Formula	Case	Functional	Remark	Result
hexacoordinate site on the (100) face of ScF3	ligand transfer F* + Al(CH3)3 → CH3* + AlF(CH3)2, which hands CH3 to a top Sc atom (originally bonded to 6 F), 1.62 nm² supercell	r2SCAN+rVV10	-	zero-point correction to the activation barrier (from the adsorbed state) -0.03 eV; zero-point correction to the transition-state energy (relative to the separated reactants) 0.10 eV; zero-point correction to the adsorption energy before reaction 0.13 eV; zero-point correction to the reaction energy (from the separated reactants to the separated products) -0.03 eV
α-quartz SiO2(0001) with 9.7 geminal silanols per nm²	etch step (*O)2SiF2 + HF(g) + MeOH(g) → (*O)SiF3 + *OH + CH3OH(g) (HF breaking the Si-O back bond, with MeOH as the proton's relay), 1.44 nm² cell	r2SCAN+rVV10	-	zero-point correction to the activation barrier (from the adsorbed state) 0.04 eV; zero-point correction to the transition-state energy (relative to the separated reactants) 0.18 eV; zero-point correction to the co-adsorption energy of both molecules before reaction 0.14 eV; zero-point correction to the reaction energy (from the separated reactants to the separated products) 0.10 eV
bare Pt(111) facet	reaction Cu(acac)2 → Cu(acac)* + acac* (dissociative adsorption), 1.07 nm² supercell	r2SCAN+rVV10	crowded by its periodic images; its electronic state is in doubt; the saddle covers only a later part of the step	zero-point correction to the activation barrier (from the adsorbed state) -0.03 eV; zero-point correction to the transition-state energy (relative to the separated reactants) -0.05 eV
hydroxylated bixbyite Y2O3(111) at a bridging-OH density of 3.1 nm⁻²	reaction OH* + N2H4 → NHNH2* + H2O (surface group's replacement), cell area 1.94 nm²	r2SCAN+rVV10	the saddle covers only part of the step; the saddle may be that of another motion	zero-point correction to the activation barrier (from the adsorbed state) -0.11 eV; zero-point correction to the transition-state energy (relative to the separated reactants) -0.09 eV
monoclinic HfO2(-111) ALD starting surface with 2.3 terminal hydroxyls and 2.3 bridging hydroxyls (OH) per nm²	reaction O-H* + O-AlMe(OiPr)* → (O)2Al(OiPr)* + CH4 (later ligand exchange; following O-H* + AlMe2(OiPr) → O-AlMe(OiPr)* + CH4; the grafted Al is bonded to one O and one OH of the surface), 1.31 nm² supercell	r2SCAN+rVV10	-	zero-point correction to the activation barrier -0.12 eV; zero-point correction to the reaction energy (to the separated products) -0.04 eV
Ta-terminated θ-TaN(0001) surface, free of adsorbates	etch step NF3(g) → 2 F (each on 3 Ta) + NF (on 3 Ta) (NF3 breaking its N-F bond), 0.89 nm² supercell	r2SCAN+rVV10	the surface is metastable, as it has a lower form	zero-point correction to the activation barrier (from the adsorbed state) -0.04 eV
bare Ta(110) facet	reaction MoCl4* → MoCl3* + Cl* (further dissociation; following MoCl5 → MoCl4* + Cl*; the grafted Mo is bonded to four Ta of the surface), 1.23 nm² supercell	r2SCAN+rVV10	the starting surface has a lower form	zero-point correction to the activation barrier -0.02 eV
adsorbate-free rutile TiO2(110)	reaction NH3 → NH2* + H* (dissociative adsorption), 1.15 nm² supercell	r2SCAN+rVV10	sensitive to the slab's thickness	zero-point correction to the activation barrier (from the adsorbed state) -0.13 eV; zero-point correction to the transition-state energy (relative to the separated reactants) -0.01 eV; zero-point correction to the adsorption energy before reaction 0.12 eV; zero-point correction to the reaction energy (from the separated reactants to the product) 0.03 eV
uncovered Cu(110) surface	etch step CHF3(g) → CHF2 (on 2 Cu) + F (on 2 Cu) (CHF3 breaking its C-F bond), 1.08 nm² supercell	r2SCAN+rVV10	-	zero-point correction to the activation barrier (from the adsorbed state) -0.12 eV; zero-point correction to the transition-state energy (relative to the separated reactants) -0.11 eV; zero-point correction to the adsorption energy before reaction 0.01 eV; zero-point correction to the reaction energy (from the separated reactants to the product) -0.08 eV
β-Si3N4(0001) with 6.0 NH2 and 6.0 NH per nm²	reaction Al-N-H* + Ti(NMe2)4 → Al-N-Ti(NMe2)3* + HNMe2 (next cycle's ligand exchange; following N-H* + AlMe3 → N-AlMe2* + CH4 and then N-AlMe2* + NH3 → N-AlMe(NH2)* + CH4 and then N-AlMe(NH2)* + NH3 → N-Al(NH2)2* + CH4; the grafted Al is bonded to one N and two NH2 of the surface), 1.50 nm² cell	r2SCAN+rVV10	-	zero-point correction to the activation barrier (from the adsorbed state) -0.10 eV; zero-point correction to the transition-state energy (relative to the separated reactants) -0.09 eV; zero-point correction to the adsorption energy before reaction 0.01 eV; zero-point correction to the reaction energy (from the separated reactants to the separated products) 0.01 eV
bare W(110) facet	reaction AlHMe2 → AlMe2* + H* (dissociative adsorption), 1.13 nm² supercell	r2SCAN+rVV10	-	zero-point correction to the activation barrier (from the adsorbed state) -0.06 eV; zero-point correction to the transition-state energy (relative to the separated reactants) -0.01 eV; zero-point correction to the adsorption energy before reaction 0.05 eV; zero-point correction to the reaction energy (from the separated reactants to the product) 0.03 eV
Si0.5Ge0.5(100)-(2×1), with one H on each dimer atom	reaction Si-H* + Sn(NMe2)4 → Si-Sn(NMe2)3* + HNMe2 (ligand exchange on a hydrogen-ended surface), 1.22 nm² cell	r2SCAN+rVV10	one random arrangement of the alloy; the saddle may be that of another motion	zero-point correction to the activation barrier (from the adsorbed state) 0.12 eV; zero-point correction to the transition-state energy (relative to the separated reactants) 0.13 eV
H-covered Si(110) with one adatom bound to each topmost Si	etch step (*Si)SiF3 + HCl(g) → *SiH + SiClF3(g) (HCl breaking the last Si-Si back bond; once the site has reacted with 2 HF), cell area 1.25 nm²	r2SCAN+rVV10	-	zero-point correction to the activation barrier (from the adsorbed state) -0.10 eV; zero-point correction to the transition-state energy (relative to the separated reactants) -0.07 eV; zero-point correction to the adsorption energy before reaction 0.03 eV
NH2/H-terminated AlN(10-10) (one NH2 per surface Al, one H per surface N)	reaction N-H* + ZrCl4 → N-ZrCl3* + HCl (first ligand exchange), cell area 0.93 nm²	r2SCAN+rVV10	other bonds change too	zero-point correction to the activation barrier (from an intermediate) 0.00 eV; zero-point correction to the transition-state energy (relative to the separated reactants) -0.05 eV; zero-point correction to the reaction energy (from the separated reactants to the separated products) -0.09 eV
clean Ge(111)-2×2 adatom surface	reaction SiF4(g) → SiF3* + F* (dissociative adsorption; SiF3 goes to the Ge rest atom and F to the Ge adatom) at an adatom and the nearest rest atom (bare Ge and bare Ge), 1.66 nm² supercell	r2SCAN+rVV10	-	zero-point correction to the activation barrier (from the adsorbed state) -0.03 eV; zero-point correction to the transition-state energy (relative to the separated reactants) -0.03 eV; zero-point correction to the adsorption energy before reaction 0.01 eV; zero-point correction to the reaction energy (from the separated reactants to the product) -0.01 eV
α-Al2O3(0001) bearing 15.3 bridging OH per nm² (hydroxylated)	reaction O-H* + Ta(OEt)5 → O-Ta(OEt)4* + EtOH (first ligand exchange), cell area 1.37 nm²	r2SCAN+rVV10	crowded by its periodic images	zero-point correction to the activation barrier (from the adsorbed state) -0.12 eV; zero-point correction to the transition-state energy (relative to the separated reactants) -0.15 eV